Simulation summary

1. Y3CuAl3Ge2 [P31m], neutral Al-on-Ge antisite, 27-atom cell, from the pure elements: PBEsol formation energy 1.0 eV
2. WMo2Si6 [Fmmm]: PBEsol elastic-constant Debye temperature TD 701.4 K
3. HfMnRu2Sc2 [I4/mmm, No. 139]: PBEsol E_f -0.4 eV/atom
4. BiAlO3 [Pcca], (001) surface, 4.9 Å film: HISS+SOC ionization energy 6.3 eV
5. Ag2Ta3(110) surface [I4/mmm, No. 139], slab thickness = 9.5 Å: HSE06 work function Φ 4.6 eV
6. BaPdZn2(001) surface [Cmcm, No. 63], slab thickness = 7.6 Å: HSE06 mean density of states in a window of roughly ±0.2 eV centred on EF 0.355 states/eV per atom
7. Zr3NiLi2Al3 [P-62m]: PBEsol+DMFT long-time d-shell moment in the paramagnet (maximum over sites) 0.038 μ_B, maximum instantaneous local moment of a d shell 0.998 μ_B, quasiparticle mass enhancement 1.011
8. AlSi2Y [P-3m1, No. 164]: MACE-MPA-0 (machine-learned potential) (remark: without LO-TO splitting) highest optical phonon frequency at Γ 360 cm-1
9. CdHg2S3 [C2], neutral Hg vacancy, 24-atom cell: DD-RSH-CAM calculated largest spacing between adjacent energy levels near the Fermi level 2.301 eV, calculated HOMO-LUMO gap 2.301 eV
10. Co2FePd2Pt [Cm, No. 8]: EAM (force field) bulk modulus B 198 GPa
11. H6LaO12P3 [P3, No. 143], As_P, substituted fraction x = 1/9: LDA (remark: doubtful: it includes the strain energy of another functional's geometry) substitutional energy 4.5 eV
12. Ti2Ni2Ga [P4/mbm], neutral Ga-on-Ti antisite, 30-atom cell: r2SCAN mean outward displacement of first-shell atoms from the defect site -0.020 Å, largest displacement magnitude among host-lattice atoms 0.182 Å
13. Al2NiY [Cmmm, No. 65]: TASK mean density of states in a window of roughly ±0.2 eV centred on EF 0.507 states/eV per atom
14. Ga3Al2N2As3 [R3m], (11-20) surface, 5.5 Å film: HSE03 ionization energy 5.4 eV
15. Ni3Sc2Zn(10-10) surface [P6_3/mmc, No. 194], slab thickness = 8.6 Å: optB88-vdW (remark: doubtful: it includes the strain energy of another functional's geometry) surface energy 2.1 J m⁻²
16. Mg6PdRh2(10-10) surface [P-3m1, No. 164], slab thickness = 7.8 Å: r2SCAN+rVV10 work function Φ 3.9 eV
17. MgAs2P2 [P21/c]: r2SCANh median energy of optical excitations 4.924 eV
18. AlIn2N4Sc(100) surface [I-4, No. 82], slab thickness = 9.6 Å: r2SCAN surface energy 3.0 J m⁻²
19. anti-NiAs-type NNb, Pt_Nb, substituted fraction x = 1/18: TM (remark: doubtful: it includes the strain energy of another functional's geometry) substitutional energy 5.3 eV
20. MoSi2, film, in (101) orientation,, ca. 12 Å thick, outermost silicon exchanged for germanium: HSE06 mean density of states in a window of roughly ±0.2 eV centred on EF 0.383 states/eV per atom
21. AuNi2Sn2 [P3m1, No. 156]: r2SCAN mean density of states in a window of roughly ±0.2 eV centred on EF 0.378 states/eV per atom
22. TaW8Zr3 [P3m1, No. 156]: r2SCAN mean density of states in a window of roughly ±0.4 eV centred on EF 0.499 states/eV per atom, shear modulus (VRH average) 91.12 GPa, polycrystalline Young's modulus (Hill) 241.7 GPa, E_mix (ref. TaW2 and ZrW2, both P63/mmc) -8.349 meV/atom, νH 0.326, polycrystalline P-wave velocity 4.918 km/s
23. In6Ga2TeSe7 [Cm]: PET-OMat-S+D3(BJ) (machine-learned potential) mean atomic volume 29 Å3/atom
24. BaO4W [C2/c, No. 15], Co_W, substituted fraction x = 1/4: PBEsol (remark: doubtful) substitutional energy 8.1 eV